{"compound": "O interstitial near the amorphous HfO2/amorphous In2O3 interface", "system": "distance to interface 1 = 1.4 Å, in a-In2O3, local coordination 2 In + 1 O at q = +2, 4 In at q = -2", "method": "hybrid DFT (HSE06)", "remark": "one site in one model; this method missed its lab check", "Fermi-contact term A_iso for O-17, atom of highest spin density, q = -1 [MHz]": -53.9}